Task: estimate the PBEsol result for CaCu4In (No. 216) (-1.5% [001] uniaxial strain).
Answer: density of states within about 0.2 eV of the Fermi level 0.475 states/eV per atom, energy relative to the unstrained cell 1.149 meV/atom and uniaxial stress, positive in tension -1.551 GPa

Task: estimate the PBEsol result for K2NaLiTe2 (P-4m2).
Answer: volume 31.8 Å³/atom

Q: What does MS0 give for Ba2Te2SeS (No. 1) (under biaxial strain of -2.4% in the (001) plane) (remark: doubtful)?
A: The energy relative to the unstrained cell is 9.584 meV/atom.

Q: What does PET-OMAD-S (machine-learned potential) give for Mg2STe (No. 156) (P = 2 GPa)?
A: The volume is 26.3 Å³/atom.